When an In vacancy near the interface of Al2O3 on cation-terminated In0.5Ga0.5As(001) (3.3 Å into the In0.5Ga0.5As from interface 2, the lower cation-terminated (001) face of In0.5Ga0.5As against Al2O3, at a site bonded to 4 As) is calculated with TASK (remark: one site in one model; shallow levels aren't counted; the defect moves or rebonds away from this site; includes a wider rearrangement of the stack), the charge state with minimum formation energy at the In0.5Ga0.5As VBM is 3 e and the stable charge state for the Fermi level at the In0.5Ga0.5As conduction band minimum is -1 e.